DFT results

Compound & Space group & Case & expt. & Method & Remark & Result \\
\hline
Zn$_{3}$Ni$_{2}$Nb$_{2}$ & C2/m, monoclinic & -2% uniaxial strain parallel to [010] & - & r²SCAN & - & volume 14 Å³/atom \\
EuZnIn & Imm2 & +1.6% biaxial strain in the (001) plane & - & PBEsol & - & longest distance from In to its first shell of neighbours 3.443 Å; strain normal to the (001) plane -1.335 % \\
MgHgSeTe & R3m, rhombohedral & - & - & HSEsol & - & calculated smallest direct gap 0.633 eV \\
Zr$_{2}$ScAs & Cmcm, orthorhombic & - & - & r²SCAN & - & density of states within about 0.2 eV of the Fermi level 0.933 states/eV per atom; shear modulus (Hill average) 53.44 GPa; Young's modulus (Hill average) 136.2 GPa; Poisson's ratio (Hill average) 0.275; longitudinal speed of sound in a polycrystal 5.370 km/s; transverse speed of sound in a polycrystal 2.993 km/s \\
VC & P6$_{3}$/mmc, hexagonal & initial structure: NiAs type & VC (Fm-3m): formation enthalpy -100.9 kJ/mol (298 K) & HSE06 & doubtful: it includes the strain energy of another functional's geometry & formation energy -0.3 eV/atom \\
ZnIr$_{2}$V & P4/mmm, tetragonal & - & - & MACE-MPA-0 (machine-learned potential) & - & elastic constant C44 121.7 GPa; Poisson's ratio (Hill average) 0.320; longitudinal speed of sound in a polycrystal 4.836 km/s; transverse speed of sound in a polycrystal 2.491 km/s; elastic Debye temperature 344.2 K \\
Ge4SSe6Te & P3m1 & - & - & r²SCAN+D3(BJ) & - & bulk modulus 33 GPa \\
CsCdP3O6 & R3 & - & - & HSE06@PBE & - & calculated band gap 4.5 eV \\
TiTa$_{2}$Si$_{3}$C$_{6}$ & P3m1, trigonal & biaxially strained by +3% in the (11$\bar{2}$0) plane & - & HSE06 & - & energy relative to the unstrained cell 28.42 meV/atom; mean in-plane stress, positive in tension 12.50 GPa \\
Sn$_{4}$GaMg$_{3}$ & Pmmm, orthorhombic & biaxially strained by -0.5% in the (001) plane & - & r²SCAN & - & calculated band gap 0.0 eV \\
Nb2RuAl3 & P63/mmc & - & - & PBEsol & - & elastic constant C33 280.2 GPa; elastic constant C44 107.8 GPa; Poisson's ratio (Hill average) 0.274; longitudinal speed of sound in a polycrystal 6.752 km/s; transverse speed of sound in a polycrystal 3.769 km/s; elastic Debye temperature 503.8 K \\
La$_{2}$S$_{2}$HF & P$\bar{6}$m2, hexagonal & - & - & MGGAC & - & calculated band gap 2.7 eV \\
MnNbC & P$\bar{6}$2m, hexagonal & - & - & PBEsol & - & density of states within about 0.2 eV of the Fermi level 0.579 states/eV per atom \\
BaPbTe2 & P4/mmm & - & - & SCAN & - & volume 39 Å³/atom \\
Be2Si2P3Sb & C2 & - & - & PET-OMAD-S (machine-learned potential) & - & volume 18 Å³/atom \\
CuCaO$_{2}$ & Cmmm, orthorhombic & at 4 gigapascals & - & vdW-DF2 & - & density of states within about 0.2 eV of the Fermi level 0.273 states/eV per atom \\